First-principles data

## HF adsorbed on the clean C54 TiSi2(001) surface, molecular adsorbate, areal density 0.64 nm⁻²
rev-vdW-DF2 results
remark: the thin slab distorts; the surface is metastable, as it has a lower form
closest bonding distance of adsorbate F to surface Ti: 2.22 Å

## MoF6 on the bare TiN(100) surface, molecular adsorbate, areal density 0.86 nm⁻²
rev-vdW-DF2 results
closest bonding distance of adsorbate F to surface Ti: 2.01 Å

## octafluorocyclobutane adsorbed on bare rutile TiO2(110), molecular adsorbate, areal density 0.87 nm⁻²
r2SCAN+rVV10 results
closest bonding distance of adsorbate F to surface Ti: 2.50 Å
largest change in C-F bond length on adsorption: 0.023 Å

## XeF2 on unpassivated, bare Ti(0001), coverage 0.84 per nm², reacted: split into Xe (unbound) and 2 × F (on Ti), 2 Xe-F bonds opened
rev-vdW-DF2 results
remark: the program warned about an electronic state
closest bonding distance of adsorbate F to surface Ti: 2.08 Å